Calculated properties

formula	space group	case	theory	remark	result
Zn2MgSrSi2	P-3m1	-	PET-OMat-S (machine-learned potential)	-	G_Hill 24.14 GPa; Hill-averaged Young's modulus 62.72 GPa; second-order elastic constant C11 139.5 GPa; second-order elastic constant C12 40.51 GPa; second-order elastic constant C13 32.81 GPa; second-order elastic constant C33 47.00 GPa
AuAgCu	I4mm	-	PET-OMAD-S (machine-learned potential)	-	G_Hill 38.12 GPa; Hill-averaged Young's modulus 104.8 GPa; second-order elastic constant C11 199.4 GPa; second-order elastic constant C12 100.8 GPa; second-order elastic constant C13 125.2 GPa; second-order elastic constant C33 155.8 GPa
AlBa2SbO6	Fm-3m	-	PET-OMAD-S (machine-learned potential)	-	G_Hill 96.87 GPa; Hill-averaged Young's modulus 240.6 GPa; second-order elastic constant C11 240.3 GPa; second-order elastic constant C12 113.0 GPa; second-order elastic constant C44 128.4 GPa; isotropic Poisson ratio (VRH) 0.242
WSrF6	P312	-	BEEF-vdW	-	G_Hill 10.72 GPa; Hill-averaged Young's modulus 28.60 GPa; second-order elastic constant C11 32.59 GPa; second-order elastic constant C12 20.34 GPa; second-order elastic constant C13 27.39 GPa; second-order elastic constant C33 61.88 GPa
CaTe2	I4/mcm	-	PET-OMAD-S (machine-learned potential)	-	G_Hill 24.62 GPa; Hill-averaged Young's modulus 61.15 GPa; second-order elastic constant C11 73.70 GPa; second-order elastic constant C12 41.51 GPa; second-order elastic constant C13 20.53 GPa; second-order elastic constant C33 54.28 GPa
AlZrB4	Pmma	periodic 2/2 multilayer	PET-MAD-S 1.6 (machine-learned potential)	-	G_Hill 127.7 GPa; Hill-averaged Young's modulus 307.2 GPa; isotropic Poisson ratio (VRH) 0.203; v_L (polycrystal) 8.621 km s⁻¹; polycrystalline transverse sound velocity 5.261 km s⁻¹; Debye temperature from elastic constants 811.4 K
AgCuCdSiS4	I-4	-	PET-MAD-S 1.6+D3(BJ) (machine-learned potential)	-	G_Hill 20.32 GPa; Hill-averaged Young's modulus 55.64 GPa; second-order elastic constant C11 91.35 GPa; second-order elastic constant C12 66.54 GPa; second-order elastic constant C13 61.56 GPa; second-order elastic constant C33 80.00 GPa
Rb2KNaPt2C4	Cm	-	PBEsol	-	G_Hill 17.00 GPa; Hill-averaged Young's modulus 44.85 GPa; highest phonon frequency at q = 0 for the cell used in the calculation 1805 1/cm; excess enthalpy over a mechanical mixture of P3m1 RbKPtC2 and P3m1 RbNaPtC2 -0.361 meV per atom; isotropic Poisson ratio (VRH) 0.319; v_L (polycrystal) 3.689 km s⁻¹
Zn2HgS2Te	P3m1	-	LDA	-	G_Hill 23.33 GPa; Hill-averaged Young's modulus 62.54 GPa; second-order elastic constant C11 100.3 GPa; second-order elastic constant C12 48.91 GPa; second-order elastic constant C13 43.64 GPa; second-order elastic constant C33 115.6 GPa
AcK2SbSe4	P2/m	-	PET-OMat-S (machine-learned potential)	-	G_Hill 17.90 GPa; Hill-averaged Young's modulus 44.97 GPa; isotropic Poisson ratio (VRH) 0.257; v_L (polycrystal) 3.407 km s⁻¹; polycrystalline transverse sound velocity 1.950 km s⁻¹; Debye temperature from elastic constants 201.6 K
D03 YMg3	Fm-3m	-	r2SCAN	-	G_Hill 29.65 GPa; Hill-averaged Young's modulus 72.36 GPa; second-order elastic constant C11 63.67 GPa; second-order elastic constant C12 32.79 GPa; second-order elastic constant C44 45.81 GPa; isotropic Poisson ratio (VRH) 0.220
TiZn2Si	P4/mmm	-	MACE-MPA-0 (machine-learned potential)	-	G_Hill 66.74 GPa; Hill-averaged Young's modulus 170.6 GPa; second-order elastic constant C11 201.4 GPa; second-order elastic constant C12 104.5 GPa; second-order elastic constant C13 85.87 GPa; second-order elastic constant C33 199.6 GPa
Au6PdAg	I4/mmm	-	PET-MAD-S 1.6 (machine-learned potential)	-	G_Hill 24.48 GPa; Hill-averaged Young's modulus 68.62 GPa; second-order elastic constant C11 137.3 GPa; second-order elastic constant C12 105.2 GPa; second-order elastic constant C13 105.8 GPa; second-order elastic constant C33 138.7 GPa
Ga2Fe	Fm-3m	-	PET-OMat-S (machine-learned potential)	not the ground state	G_Hill 12.57 GPa; Hill-averaged Young's modulus 35.17 GPa; highest phonon frequency at q = 0 for the cell used in the calculation 241.7 1/cm; isotropic Poisson ratio (VRH) 0.399; v_L (polycrystal) 3.301 km s⁻¹; polycrystalline transverse sound velocity 1.355 km s⁻¹
CuHg2AlTe4	I-4	-	PET-MAD-S 1.6 (machine-learned potential)	-	G_Hill 17.74 GPa; Hill-averaged Young's modulus 47.16 GPa; second-order elastic constant C11 60.34 GPa; second-order elastic constant C12 39.52 GPa; second-order elastic constant C13 38.99 GPa; second-order elastic constant C33 58.39 GPa
CuPtTa	P-6m2	-	MACE-MPA-0 (machine-learned potential)	-	G_Hill 74.27 GPa; Hill-averaged Young's modulus 201.7 GPa; second-order elastic constant C11 379.2 GPa; second-order elastic constant C12 203.9 GPa; second-order elastic constant C13 127.5 GPa; second-order elastic constant C33 449.8 GPa